Crystal, Case, Method, Remark, Result
"uncovered, distorted (100) face of TaN in its cubic phase", "surface Ta atom (bonded to 5 N, and to Cl of the adsorbate; 0.6 Å below the adsorbate-free surface's top heavy atom; one of 5 alike) beside intact adsorbed Si2Cl6, coverage 0.65 per nm²", RPBE ΔSCF on r2SCAN+rVV10 geometries, "its lab check passed, but had no case like this; the thin slab distorts; the surface is metastable, as it has a lower form; partly dissociated, with a bond stretched by over 18%; the slab is probably too thin, so it may be 0.4 eV off", core-level Ta 4f7/2 binding-energy shift (relative to the substrate's own line) -0.07 eV
clean α-Al2O3(0001) slab, "Ta atom (bonded to 5 N) of intact adsorbed Ta(NMe2)5, coverage 0.73 per nm²", PBEsol ΔSCF on r2SCAN+rVV10 geometries, "not checked against measurements; partly dissociated, with a bond stretched by over 18%; at best metastable, as a reacted form is lower; less sure for a transition metal in a compound", core-level Ta 4f7/2 binding-energy shift (relative to Ta bonded to 5 N in gaseous Ta(NMe2)5) 1.35 eV
amorphous InGaZnO4 with 6.9 OH per nm², "Ta atom (in C6H19N3OTa; bonded to O and 3 N, and to 2 O of the surface) of the adsorbed product of the step O-Ta(NMe2)4* + H2O → O-Ta(NMe2)3(OH)* + HNMe2 (earlier: Ta(NMe2)5 binds at O-H and loses NMe2 as HNMe2), coverage 0.86 per nm²", r2SCAN ΔSCF on r2SCAN+rVV10 geometries, "not checked against measurements; one small patch, and a learned potential made the glass; the surface is metastable, as it has a lower form; the product may have lower forms; less sure for a transition metal in a compound", core-level Ta 4f7/2 binding-energy shift (relative to Ta bonded to 5 N in gaseous Ta(NMe2)5) 0.77 eV; initial-state part of the Ta 4f7/2 shift (relative to Ta bonded to 5 N in gaseous Ta(NMe2)5) 1.37 eV; final-state (screening) part of the Ta 4f7/2 shift (relative to Ta bonded to 5 N in gaseous Ta(NMe2)5) -0.60 eV
"hydroxylated β-Ga2O3(010), with 5.8 terminal OH and 5.8 bridging OH per nm²", "Ta atom (in C8H24N4Ta; bonded to 4 N, and to O of the surface) of the adsorbed product of the step O-H* + Ta(NMe2)5 → O-Ta(NMe2)4* + HNMe2, coverage 0.73 per nm²", PBEsol ΔSCF on r2SCAN+rVV10 geometries, not checked against measurements; the product may have lower forms; less sure for a transition metal in a compound, core-level Ta 4f7/2 binding-energy shift (relative to Ta bonded to 5 N in gaseous Ta(NMe2)5) -0.23 eV